Compound & Case & Method & Remark & Result \\
\hline
I adatom on Ir(111) with 2.5 Me-amd per nm² preadsorbed & 1.61 nm² cell, Me-amd: N,N'-dimethylacetamidinate & rev-vdW-DF2 & this method missed its lab check on clean surfaces & adsorption energy E$_{ads}$ (negative = bound) -2.98 eV \\
CH$_3$ adsorbed on the Si-terminated NbSi$_2$(10-12) surface precovered with 15.6 Si atoms/nm² & A = 1.53 nm² & rev-vdW-DF2 & this method missed its lab check on clean surfaces; the surface itself rearranges; the layer rearranges into a lower form than its reference; an adsorbed state may be short-lived; the layer has a lower arrangement that the search missed; the layer is metastable & adsorption energy E$_{ads}$ (negative = bound) -2.87 eV; shift in adsorption energy vs. the clean surface (positive if weaker) -0.32 eV \\
atomic H adsorbed on amorphous Si3N4 with 4.3 NH2 and 4.3 NH per nm² & areal density of adsorbates: 0.86 nm⁻² & r2SCAN+rVV10 & not checked against measurements; a self-trapped state could be lower; one small patch, and a learned potential made the glass; the surface is metastable, as it has a lower form & adsorption energy (negative if bound) -0.40 eV; E(adsorbate/surface) − E(surface) − ½E(H$_2$) 1.94 eV \\
trimethylgallium (TMG) on pristine NiO(100) & adsorbed as the whole molecule, 0.73 per square nanometre & rev-vdW-DF2//r2SCAN+rVV10 & not checked against measurements; no Hubbard U & adsorption energy (negative if bound) -1.22 eV \\
Al(N(CH3)2)3 adsorbed on Al/Cu-terminated θ-CuAl2(101) & - & optB88-vdW//rev-vdW-DF2 & the same calculation in rev-vdW-DF2 missed its lab check & adsorption energy E$_{ads}$ (negative = bound) -2.50 eV; formation energy (reference phases: Al(s), CH$_4$(g), NH$_3$(g), H$_2$(g)) 2.13 eV \\
CF4 adsorbed on GaN(0001), with OH on three in four of the top Ga atoms and H2O on the rest & coverage 0.95 per nm², intact & rev-vdW-DF2//r2SCAN+rVV10 & not checked against measurements; the slab has an unscreened polarization field; the surface is metastable, as it has a lower form & adsorption energy (negative if bound) -0.15 eV \\
SiMe2(NMe2)2 adsorbed on fluorinated rutile TiO2(110), with 5.2 terminal F and 5.2 bridging F per nm² & adsorbed as the whole molecule, 0.87 per square nanometre & rev-vdW-DF2//r2SCAN+rVV10 & not checked against measurements; the gap nearly closes, so it's sensitive to the cell and method; depends on the slab's thickness; the surface is metastable, as it has a lower form & adsorption energy (negative if bound) -1.17 eV \\
RhF6 adsorbed on Al/Rh-terminated RhAl(110) precovered with 3.0 CH3CH(CH2)CH3 per nm² & 1.01 nm² cell & rev-vdW-DF2 & this method missed its lab check on clean surfaces; it may split as it lands & adsorption energy E$_{ads}$ (negative = bound) -7.24 eV \\
SiF$_4$ on the unpassivated (10-10) face of wurtzite ZnO & adsorbed as the whole molecule, 0.75 per square nanometre & RPBE-D3//r2SCAN+rVV10 & not checked against measurements & adsorption energy (negative if bound) -1.46 eV \\
SiH2F2 adsorbed on Si/Ti-terminated Ti5Si3(0001) & - & r2SCAN+rVV10//rev-vdW-DF2 & the same calculation in rev-vdW-DF2 missed its lab check; run without spin, with rev-vdW-DF2's change with spin added; the program warned about an electronic state & adsorption energy E$_{ads}$ (negative = bound) -2.56 eV; formation energy w.r.t. HF(g) + SiH$_4$(g) + H$_2$(g) -5.17 eV \\
HBr on fluorinated hexagonal-phase La$_2$O$_3$(0001) with F at a surface density of 15.0 nm⁻² & adsorbed as the whole molecule, 0.83 per square nanometre & HSE06-D3//r2SCAN+rVV10 & not checked against measurements; one of several forms of this termination; the surface is metastable, as it has a lower form; at best metastable, as a reacted form is lower in r2SCAN+rVV10 & adsorption energy (negative if bound) -0.42 eV \\
CH$_3$Br adsorbate on a Sc/Si-terminated ScSi(010) slab (bulk axes c < a < b) & - & optB88-vdW//rev-vdW-DF2 & the same calculation in rev-vdW-DF2 missed its lab check & adsorption energy E$_{ads}$ (negative = bound) -0.78 eV; formation energy w.r.t. CH$_4$(g) + HBr(g) + H$_2$(g) -0.04 eV \\
amorphous HfO$_2$ with 6.7 F per nm², with adsorbed C$_2$H$_6$ & adsorbed as the whole molecule, 0.84 per square nanometre & RPBE-D3//r2SCAN+rVV10 & not checked against measurements; one small patch, and a learned potential made the glass; the surface is metastable, as it has a lower form & adsorption energy (negative if bound) -0.43 eV \\
MeOH adsorbed on bare diamond(100), with symmetric dimers (2×1) & adsorbed as the whole molecule, 0.99 per square nanometre & r2SCAN+rVV10 & this method missed its lab check; a lower magnetic state wasn't used; at best metastable, as a reacted form is lower in r2SCAN+rVV10 & adsorption energy (negative if bound) -0.39 eV \\
MoOCl$_3$ on NH/Mo(110) at a precoverage of 10.7 NH/nm² & A = 1.12 nm² & r2SCAN+rVV10//rev-vdW-DF2 & the same calculation in rev-vdW-DF2 missed its lab check on clean surfaces; the layer rearranges into a higher form than its reference, and a lower one may exist; it may split as it lands & adsorption energy E$_{ads}$ (negative = bound) -3.17 eV \\
adsorbed atomic Br on clean monoclinic ZrO$_2$(-111) & areal density of adsorbates: 0.75 nm⁻² & rev-vdW-DF2//r2SCAN+rVV10 & not checked against measurements & adsorption energy (negative if bound) -1.22 eV; E(adsorbate/surface) − E(surface) − ½E(Br$_2$) 0.02 eV \\
Si3H8 adsorbed on Si-terminated IrSi(011) (axes b < a < c) precovered with 5.1 F per nm² & 1.57 nm² cell & rev-vdW-DF2 & this method missed its lab check on clean surfaces; an adsorbed state may be short-lived; it may split as it lands & adsorption energy E$_{ads}$ (negative = bound) -0.93 eV \\
adsorbed RuCl4 on Al-terminated RuAl(100) carrying 16.7 pre-adsorbed H per nm² & in-plane cell area 1.07 nm² & r2SCAN+rVV10//rev-vdW-DF2 & the same calculation in rev-vdW-DF2 missed its lab check on clean surfaces; the layer rearranges into a higher form than its reference, and a lower one may exist; it may split as it lands; may be bound too weakly, as this method favours another spin & adsorption energy E$_{ads}$ (negative = bound) -7.78 eV; shift in adsorption energy vs. the clean surface (positive if weaker) -0.74 eV \\
CH$_3$OH on CO/Ru(10-15) at a precoverage of 8.9 CO/nm² & A = 1.35 nm² & optB88-vdW//rev-vdW-DF2 & the same calculation in rev-vdW-DF2 missed its lab check on clean surfaces; the search may have missed a lower arrangement of the layer & adsorption energy E$_{ads}$ (negative = bound) -0.95 eV; shift in adsorption energy vs. the clean surface (positive if weaker) 0.09 eV \\
SiCl$_4$ adsorbate on Si-terminated Mo$_3$Si(110) bearing 5.9 I atoms nm⁻² & A = 1.35 nm² & optB88-vdW//rev-vdW-DF2 & the same calculation in rev-vdW-DF2 missed its lab check on clean surfaces & adsorption energy E$_{ads}$ (negative = bound) -0.43 eV; shift in adsorption energy vs. the clean surface (positive if weaker) 0.11 eV \\
Al(iPr-amd)(CH$_3$)$_2$/NiAl(100) (Al-terminated) & iPr-amd: N,N'-diisopropylacetamidinate & r2SCAN+rVV10//rev-vdW-DF2 & the same calculation in rev-vdW-DF2 missed its lab check; some starts fell apart, so it may be short-lived & adsorption energy E$_{ads}$ (negative = bound) -2.52 eV; formation energy (reference phases: Al(s), CH$_4$(g), NH$_3$(g), H$_2$(g)) 5.12 eV \\
CH$_3$ adsorbate on the Al termination of Al$_3$Ti(110) with an existing CH$_3$CH(CH$_3$)O adlayer (3.6 CH$_3$CH(CH$_3$)O nm⁻²) & A = 1.4 nm² & r2SCAN+rVV10//rev-vdW-DF2 & the same calculation in rev-vdW-DF2 missed its lab check on clean surfaces & adsorption energy E$_{ads}$ (negative = bound) -1.78 eV; shift in adsorption energy vs. the clean surface (positive if weaker) -0.02 eV \\
W(CO)$_6$ on Si(110) whose top Si atoms each carry one H & adsorbed as the whole molecule, 0.80 per square nanometre & rev-vdW-DF2//r2SCAN+rVV10 & not checked against measurements & adsorption energy (negative if bound) -0.31 eV \\
Pt(CH3)2(CO)2 adsorbed on Si-terminated PtSi(011) (axes b < a < c) precovered with 15.8 Si per nm² & 1.58 nm² cell & r2SCAN+rVV10//rev-vdW-DF2 & the same calculation in rev-vdW-DF2 missed its lab check on clean surfaces; the surface itself rearranges; the search may have missed a lower arrangement of the layer & adsorption energy E$_{ads}$ (negative = bound) -1.16 eV \\
Rh(acac)(CO)2 adsorbed on Rh(211) precovered with 1.7 acac per nm² & 1.78 nm² cell, acac: acetylacetonate & rev-vdW-DF2 & this method missed its lab check on clean surfaces & adsorption energy E$_{ads}$ (negative = bound) -3.15 eV \\
SiH3(NMe2) adsorbed on Ge(100)-(2×1), with one SH and one H on each dimer, and every SH on the same side of the row & adsorbed as the whole molecule, 0.78 per square nanometre & r2SCAN+rVV10 & not checked against measurements; at best metastable, as a reacted form is lower in r2SCAN+rVV10 & adsorption energy (negative if bound) -0.43 eV \\
SiH$_4$ on Ni/Si-terminated NiSi(111) at an EtCp precoverage of 1.9 per nm² & A = 1.54 nm² & optB88-vdW//rev-vdW-DF2 & the same calculation in rev-vdW-DF2 missed its lab check on clean surfaces; an adsorbed state may be short-lived & adsorption energy E$_{ads}$ (negative = bound) -0.38 eV \\
adsorbed Al(C$_2$H$_5$)$_2$F on Al-terminated Ni$_2$Al$_3$(10-11) & - & rev-vdW-DF2 & this method missed its lab check & adsorption energy E$_{ads}$ (negative = bound) -1.89 eV; formation energy (reference phases: Al(s), CH$_4$(g), HF(g), H$_2$(g)) -0.37 eV \\
Ru(acac)3 adsorbed on Si0.5Ge0.5(100)-(2×1), with one H on each dimer atom & adsorbed as the whole molecule, 0.41 per square nanometre & HSE06-D3//r2SCAN+rVV10 & not checked against measurements; one random arrangement of the alloy & adsorption energy (negative if bound) -0.88 eV \\
ZrCl$_4$ on the clean SrO-terminated tetragonal SrTiO$_3$(001) surface & adsorbed as the whole molecule, 0.83 per square nanometre & HSE06-D3//r2SCAN+rVV10 & not checked against measurements; the real surface's reconstruction is left out; a bond of the surface opens & adsorption energy (negative if bound) -5.07 eV \\
Cl atom on Ni-terminated δ-Ni$_2$Si(100) with axes b < a < c and a SiCl precoverage of 3.8 nm⁻² & A = 1.05 nm² & RPBE//rev-vdW-DF2 & the same calculation in rev-vdW-DF2 missed its lab check on clean surfaces & adsorption energy E$_{ads}$ (negative = bound) -2.84 eV; shift in adsorption energy vs. the clean surface (positive if weaker) 0.24 eV \\
SiH$_3$Cl adsorbed on the Si-terminated (112) surface of tetragonal WSi$_2$ precovered with Si at 14.5 nm⁻² & A = 1.24 nm² & r2SCAN+rVV10//rev-vdW-DF2 & the same calculation in rev-vdW-DF2 missed its lab check on clean surfaces; the surface itself rearranges; the layer rearranges into a lower form than its reference; an adsorbed state may be short-lived; the search may have missed a lower arrangement of the layer & adsorption energy E$_{ads}$ (negative = bound) -0.60 eV; shift in adsorption energy vs. the clean surface (positive if weaker) -0.25 eV \\